DFT results

Calculations on PtCuKS3 (P-31m) (pair: Cu Pt) with PET-MAD scaled to r2SCAN, in a cluster expansion on structures that the potential relaxed and DFT didn't (remark: or higher) yield an order–disorder temperature T_OD from a cluster expansion fitted to ML-potential energies and scaled to DFT of 4000 K and a complete disordering temperature (MLIP-based cluster expansion, scaled to DFT) of 4000 K.